DFT results

1. Si(001)–Si<sub>4</sub>O<sub>5</sub>N<sub>2</sub> interface, N atom (bonded to 1 H at 1.03 Å and 3 Si at 1.78 to 1.84 Å; bonded to the added H; 4.0 Å into the amorphous Si4O5N2 from the interface) at interstitial H (charge +1; 4.9 Å into the amorphous Si4O5N2 from the interface) in a stack: PBEsol ΔSCF on HSE06 geometries (remark: atoms' shifts narrowly missed their lab check; one small model of the interface) core-level N 1s binding-energy shift (relative to the same atom without the defect) 3.04 eV, initial-state part of the N 1s shift (relative to the same atom without the defect) 2.93 eV, final-state (screening) part of the N 1s shift (relative to the same atom without the defect) 0.11 eV
2. α-cristobalite SiO<sub>2</sub>(101) slab with single (Q3) silanols at a coverage of 4.9 nm⁻², N atom (in C6H19GaN3; bonded to H, 2 C and Ga; donating an H bond to O) of reacted Ga(NMe2)3 (turned into C6H19GaN3 (with H from the slab, on O)), areal coverage of 0.61 per square nanometer: r2SCAN ΔSCF on r2SCAN+rVV10 geometries (remark: not checked against measurements; other products may be lower) core-level N 1s binding-energy shift (relative to N bonded to 2 C and Ga in gaseous Ga(NMe2)3) 2.87 eV, initial-state part of the N 1s shift (relative to N bonded to 2 C and Ga in gaseous Ga(NMe2)3) 3.18 eV, final-state (screening) part of the N 1s shift (relative to N bonded to 2 C and Ga in gaseous Ga(NMe2)3) -0.31 eV
3. Ru(0001), with a quarter layer of O in hcp hollows (2×2), N atom (bonded to H and 2 Si) of intact adsorbed SiMe3(NHSiMe3), coverage 0.99 per nm²: PBEsol ΔSCF on r2SCAN+rVV10 geometries (remark: not checked against measurements) core-level N 1s binding-energy shift (relative to N bonded to H and 2 Si in gaseous SiMe3(NHSiMe3), after adding the adsorbate-free surface's work function) -0.35 eV
4. bare Co(0001), N atom (in C6H15NSi; bonded to 2 C and Si) of reacted SiH3(NiPr2) (split into C6H15NSi (on Co) and 2 × H (on Co)), coverage 1.19 per nm²: r2SCAN ΔSCF on r2SCAN+rVV10 geometries (remark: not checked against measurements; other products may be lower; the hole is probably overscreened in this small cell) core-level N 1s binding-energy shift (relative to N bonded to 2 C and Si in gaseous SiH3(NiPr2), after adding the adsorbate-free surface's work function) -0.34 eV, final-state (screening) part of the N 1s shift (relative to N bonded to 2 C and Si in gaseous SiH3(NiPr2), after adding the adsorbate-free surface's work function) -2.21 eV
5. hydroxylated (-111) face of monoclinic-phase HfO<sub>2</sub> bearing 2.3 terminal and 2.3 bridging OH groups per square nanometer, N atom (in C6H18HfN3; bonded to 2 C and Hf) of reacted Hf(NMe2)4 (split into C6H18HfN3 (on Hf and O) and C2H7N (with H from the slab, with no bond to the surface)), areal coverage of 0.76 per square nanometer: HSE06 ΔSCF on r2SCAN+rVV10 geometries (remark: not checked against measurements; other products may be lower) core-level N 1s binding-energy shift (relative to N bonded to 2 C and Hf in gaseous Hf(NMe2)4) -0.37 eV
6. amorphous InGaZnO<sub>4</sub> surface at a coverage of 6.9 OH per nm², N atom (bonded to 2 C and Hf; one of 2 alike) of intact adsorbed HfCp(NMe2)3, areal coverage of 0.86 per square nanometer: r2SCAN ΔSCF on r2SCAN+rVV10 geometries (remark: not checked against measurements; one small patch, and a learned potential made the glass; the surface is metastable, as it has a lower form) core-level N 1s binding-energy shift (relative to N bonded to 2 C and Hf in gaseous HfCp(NMe2)3) -0.14 eV, initial-state part of the N 1s shift (relative to N bonded to 2 C and Hf in gaseous HfCp(NMe2)3) 0.72 eV, final-state (screening) part of the N 1s shift (relative to N bonded to 2 C and Hf in gaseous HfCp(NMe2)3) -0.86 eV
7. β-Si3N4(0001) with 6.0 NH2 and 6.0 NH per nm², N atom (in C10H24MoN3; bonded to 2 C and Mo) of the adsorbed product of the step N-H* + Mo(NtBu)2(NMe2)2 → N-Mo(NtBu)2(NMe2)* + HNMe2, coverage 0.67 per nm²: PBEsol ΔSCF on r2SCAN+rVV10 geometries (remark: not checked against measurements; the product may have lower forms) core-level N 1s binding-energy shift (relative to N bonded to 2 C and Mo in gaseous Mo(NtBu)2(NMe2)2) -0.78 eV
8. wurtzite AlN (P63mc), interstitial O, charge -2, atom: N with 4 Al at 1.82 to 1.96 Å, 2.4 Å from the defect: HSE06 ΔSCF on r2SCAN geometries (remark: such values missed their lab check) core-level N 1s binding-energy shift (relative to the perfect crystal) -1.71 eV
9. Si<sub>3</sub>N<sub>4</sub>/GaN stack with interfaces on the polar GaN faces, N atom (bonded to 3 Si at 1.81 to 1.83 Å; 4.4 Å from the defect's centre; 2.0 Å into the amorphous Si3N4 from the interface at the N face (000-1) of GaN) at an N vacancy (charge +1; 5.5 Å into the amorphous Si3N4 from the interface at the Ga face (0001) of GaN) in a stack: HSE06 ΔSCF (remark: atoms' shifts narrowly missed their lab check; one small model of the interface) core-level N 1s binding-energy shift (relative to the same atom without the defect) 2.21 eV
10. bare TiN(100), N atom (bonded to N and C, and to Ti of the surface) of intact adsorbed benzotriazole, coverage 0.86 per nm²: RPBE ΔSCF on r2SCAN+rVV10 geometries (remark: not checked against measurements) core-level N 1s binding-energy shift (relative to N bonded to N and C in gaseous benzotriazole, after adding the adsorbate-free surface's work function) -3.17 eV
11. wurtzite GaN (P63mc), Ge on Ga's site next to interstitial H, charge 0, atom: N with 3 Ga at 1.98 Å and 1 Ge at 2.02 Å, 2.0 Å from the defect: PBEsol ΔSCF on r2SCAN geometries (remark: such values missed their lab check) core-level N 1s binding-energy shift (relative to the perfect crystal) 0.18 eV
12. HfO<sub>2</sub> on (0001)-oriented GaN, N atom (bonded to 4 Ga at 1.93 to 1.95 Å; 6.2 Å into the GaN from the interface at the N face (000-1) of GaN) in a stack: PBEsol ΔSCF on HSE06 geometries (remark: atoms' shifts narrowly missed their lab check; one small model of the interface) core-level N 1s binding-energy shift (relative to the mean line inside the GaN) -0.01 eV, initial-state part of the N 1s shift (relative to the mean line inside the GaN) -0.01 eV, final-state (screening) part of the N 1s shift (relative to the mean line inside the GaN) 0.00 eV
13. Ir(111) with one fcc-bound O atom per four top-layer Ir atoms (2×2 periodicity), N atom (bonded to 2 C and Hf, and to Ir of the surface; one of 2 alike) of intact adsorbed Hf(NMe2)4, areal coverage of 0.98 per square nanometer: RPBE ΔSCF on r2SCAN+rVV10 geometries (remark: not checked against measurements) core-level N 1s binding-energy shift (relative to N bonded to 2 C and Hf in gaseous Hf(NMe2)4, after adding the adsorbate-free surface's work function) 0.44 eV
14. amorphous Al<sub>2</sub>O<sub>3</sub> with 7.2 F atoms/nm², N atom (bonded to 2 H and N, and to Al of the surface) of intact adsorbed N2H4, areal coverage of 0.90 per square nanometer: PBEsol ΔSCF on r2SCAN+rVV10 geometries (remark: not checked against measurements; one small patch, and a learned potential made the glass; the surface is metastable, as it has a lower form) core-level N 1s binding-energy shift (relative to N bonded to 2 H and N in gaseous N2H4) 2.29 eV
15. Al<sub>2</sub>O<sub>3</sub> on (0001)-oriented Al<sub>0.25</sub>Ga<sub>0.75</sub>N, N atom (bonded to 3 Al at 1.77 to 1.82 Å; 0.2 Å from the defect's centre; 1.0 Å into the amorphous Al2O3 from the interface at the N face (000-1) of Al0.25Ga0.75N) at an O vacancy (charge 0; 1.1 Å into the amorphous Al2O3 from the interface at the N face (000-1) of Al0.25Ga0.75N) in a stack: HSE06 ΔSCF (remark: atoms' shifts narrowly missed their lab check; one small model of the interface; the glass has partly ordered; atoms move off their sites; includes this model's interface dipole) core-level N 1s binding-energy shift (relative to the mean line inside the Al0.25Ga0.75N without the defect) -1.62 eV
16. Si<sub>3</sub>N<sub>4</sub>/Al<sub>0.25</sub>Ga<sub>0.75</sub>N stack with interfaces on the polar Al<sub>0.25</sub>Ga<sub>0.75</sub>N faces, N atom (bonded to 2 Al at 1.90 to 1.91 Å and 2 Ga at 1.95 to 1.97 Å; 6.0 Å into the Al0.25Ga0.75N from the interface at the N face (000-1) of Al0.25Ga0.75N) in a stack: r2SCAN ΔSCF on HSE06 geometries (remark: atoms' shifts narrowly missed their lab check; one small model of the interface) core-level N 1s binding-energy shift (relative to the mean line inside the Al0.25Ga0.75N) -0.08 eV
17. Si(001)–Si<sub>3</sub>N<sub>4</sub> interface, N atom (bonded to 3 Si at 1.70 to 1.72 Å; 2.6 Å from the defect's centre; 2.1 Å into the amorphous Si3N4 from the interface) at interstitial H (charge -1; 1.1 Å into the amorphous Si3N4 from the interface) in a stack: HSE06 ΔSCF (remark: atoms' shifts narrowly missed their lab check; one small model of the interface) core-level N 1s binding-energy shift (relative to the mean line inside the amorphous Si3N4 without the defect) -0.99 eV
18. bare (110)-oriented molybdenum surface, N atom (bonded to 2 C and Hf, and to Mo of the surface; one of 3 alike) of intact adsorbed Hf(NMe2)4, areal coverage of 0.89 per square nanometer: r2SCAN ΔSCF on r2SCAN+rVV10 geometries (remark: not checked against measurements) core-level N 1s binding-energy shift (relative to N bonded to 2 C and Hf in gaseous Hf(NMe2)4, after adding the adsorbate-free surface's work function) 0.40 eV, initial-state part of the N 1s shift (relative to N bonded to 2 C and Hf in gaseous Hf(NMe2)4, after adding the adsorbate-free surface's work function) 2.57 eV, final-state (screening) part of the N 1s shift (relative to N bonded to 2 C and Hf in gaseous Hf(NMe2)4, after adding the adsorbate-free surface's work function) -2.17 eV
19. diamond cubic Si (Fd-3m), Bi on Si's site next to interstitial N, charge 0, atom: N with 3 Si at 1.72 to 1.77 Å, part of the defect: PBEsol ΔSCF on r2SCAN geometries (remark: such values missed their lab check; one k-point can split like atoms by about 0.3 eV) core-level N 1s binding-energy shift (relative to N on Si's site at charge -1) -0.37 eV
20. clean RuAl(110), N atom (in C6H15NSi; bonded to 2 C and Si) of reacted SiH3(NiPr2) (split into C6H15NSi (on Al and Ru) and 2 × H (on Ru)), areal coverage of 1.00 per square nanometer: PBEsol ΔSCF on r2SCAN+rVV10 geometries (remark: not checked against measurements; other products may be lower) core-level N 1s binding-energy shift (relative to N bonded to 2 C and Si in gaseous SiH3(NiPr2), after adding the adsorbate-free surface's work function) -0.61 eV
21. bare C54-phase TiSi<sub>2</sub>(001), N atom (in H7NSi3; bonded to 3 Si, and to Ti of the surface) of reacted trisilylamine (split into H8NSi3 (on Si and Ti) and H (on Si and Ti)), areal coverage of 0.64 per square nanometer: RPBE ΔSCF on r2SCAN+rVV10 geometries (remark: not checked against measurements; the thin slab distorts; the surface is metastable, as it has a lower form; other products may be lower) core-level N 1s binding-energy shift (relative to N bonded to 3 Si in gaseous SiH3(NSi2H6), after adding the adsorbate-free surface's work function) -2.43 eV
22. bare Cu(111), N atom (bonded to 2 C and Si; one of 3 alike) of intact adsorbed SiH(NMe2)3, coverage 1.14 per nm²: RPBE ΔSCF on r2SCAN+rVV10 geometries (remark: not checked against measurements; the hole is probably overscreened in this small cell) core-level N 1s binding-energy shift (relative to N bonded to 2 C and Si in gaseous SiH(NMe2)3, after adding the adsorbate-free surface's work function) -0.15 eV
23. clean GaAs(110), N atom (in C2H6N; bonded to 2 C, and to Ga of the surface) of the adsorbed product of the step SiMe3(NMe2) → SiMe3* + NMe2*, areal coverage of 0.74 per square nanometer: r2SCAN ΔSCF on r2SCAN+rVV10 geometries (remark: not checked against measurements; the product may have lower forms) core-level N 1s binding-energy shift (relative to N bonded to 2 C and Si in gaseous SiMe3(NMe2)) -1.65 eV, initial-state part of the N 1s shift (relative to N bonded to 2 C and Si in gaseous SiMe3(NMe2)) 0.58 eV, final-state (screening) part of the N 1s shift (relative to N bonded to 2 C and Si in gaseous SiMe3(NMe2)) -2.23 eV
24. SiO2 on Si3N4, N atom (bonded to 3 Si at 1.69 to 1.78 Å; 2.9 Å from the defect's centre; 6.5 Å into the amorphous Si3N4 from the interface) at an N vacancy (charge -1; 4.6 Å into the amorphous Si3N4 from the interface) in a stack: r2SCAN ΔSCF on HSE06 geometries (remark: atoms' shifts narrowly missed their lab check; one small model of the interface) core-level N 1s binding-energy shift (relative to the mean line inside the amorphous Si3N4 without the defect) -1.34 eV
25. Al<sub>2</sub>SiO<sub>5</sub> on (0001)-oriented GaN, N atom (bonded to 1 H at 1.02 Å and 3 Ga at 1.94 to 1.96 Å; 1.0 Å into the GaN from the interface at the N face (000-1) of GaN) in a stack: PBEsol ΔSCF on HSE06 geometries (remark: atoms' shifts narrowly missed their lab check; one small model of the interface) core-level N 1s binding-energy shift (relative to the mean line inside the GaN) 0.84 eV, initial-state part of the N 1s shift (relative to the mean line inside the GaN) 0.25 eV, final-state (screening) part of the N 1s shift (relative to the mean line inside the GaN) 0.59 eV
26. clean CoSi<sub>2</sub>(111) surface with Si–Co–Si trilayer termination, N atom (in C8H24N4Ta; bonded to 2 C and Ta, and to Si of the surface) of reacted Ta(NMe2)5 (split into C8H24N4Ta (on Co and Si) and C2H6N (on Si)), areal coverage of 0.91 per square nanometer: RPBE ΔSCF on r2SCAN+rVV10 geometries (remark: not checked against measurements; other products may be lower) core-level N 1s binding-energy shift (relative to N bonded to 2 C and Ta in gaseous Ta(NMe2)5, the mean over its unlike such atoms, after adding the adsorbate-free surface's work function) 1.02 eV